Compound	Symmetry	System	Theory	Remark	Result
GaAl₄As₂Sb₃	I4̄m2, tetragonal	under biaxial strain of -1.5% in the (001) plane, other dimensions fixed	r²SCAN+D4	-	hole mass (harmonic mean over directions) 0.211 m_e; energy relative to the unstrained cell 5.545 meV/atom; mean in-plane stress, positive in tension -2.292 GPa
lanthanum copper oxide (La₂Cu₂O₅)	P4₂/m, tetragonal	-	PBEsol	-	density of states within about 0.4 eV of the Fermi level 0.376 states/eV per atom
ZrTiVN3	P3m1	-4.5% biaxial strain in the (11-20) plane	LDA	-	density of states within about 0.2 eV of the Fermi level 0.528 states/eV per atom; energy relative to the unstrained cell 77.53 meV/atom; mean in-plane stress, positive in tension -29.37 GPa
monoclinic ScOF	P21/c	+2% biaxial strain in the (001) plane	r2SCAN	doubtful	hole mass (harmonic mean over directions) 1.554 m_e; energy relative to the unstrained cell 7.533 meV/atom